Simulation summary

We ran r2SCAN on a complex of F on the O site and Ge on the Y site (F_O–Ge_Y) in cubic Y2O3 (space group Ia-3, #206) (charge 0, on the Y site with 6 O at 2.28 Å, atom: Y with 5 O at 2.23 to 2.32 Å and 1 F at 2.25 Å, 2.2 Å from the defect) and found that its ground-state Bader charge of Y is 2.21 e and its Y Bader charge variation ΔQ with respect to the perfect lattice is 0.01 e. We ran r2SCAN on Y migration by the vacancy mechanism in Ni2Si (space group Pnma) (on Ni's site, paired with a vacancy of Ni, axes b < a < c) and found that its Q_B(Y, TS) from Bader charge analysis is 1.51 e, its m_Y at the TS is 0 Bohr magnetons, its relaxation volume ΔV_rel at the transition state is 17.5 Å3, its minimum Y-Ni distance at the transition state is 2.60 Å and its minimum Y-Si distance at the transition state is 2.68 Å. We ran r2SCAN on an extra Y atom in amorphous Ti38B25N37 (relaxed from the largest voids, mean over sites) (remark: a learned potential made the glass) and found that its Y Bader charge at the local minimum is 1.87 e, its V_B(Y), relaxed site is 13.3 Å3, its magnetic moment of Y at rest is 0 Bohr magnetons and its nearest-neighbor distance of Y in the relaxed structure is 2.24 Å. When yttrium on the platinum sublattice at the γ_us configuration for (111) slip by 1/6[11-2] in Pt (space group Fm-3m, #225) is calculated with r2SCAN, the Bader charge of Y at the site nearest the fault plane is 1.76 e, the d_min(Y–X) at the site nearest the fault plane, X = any neighboring atom is 2.815 Å, the QTAIM charge of Y at a site remote from the fault is 1.75 e, the Y nearest-neighbour distance far from the fault plane is 2.814 Å and the relaxation volume far from the fault is 7.5 Å3.